Q: What does ωB97X-D3(BJ) give for gaseous SiFCl3 (name: trichlorofluorosilane)?
A: The internuclear separation R(Si–F) is 1.579 Å, the distance between the central Si atom and a coordinating Cl atom is 2.012 Å, the Cl-Si-Cl bond angle is 110 °, the minimum Cl-Si-F angle is 108 ° and the maximum Cl–Si–F valence angle is 109 °.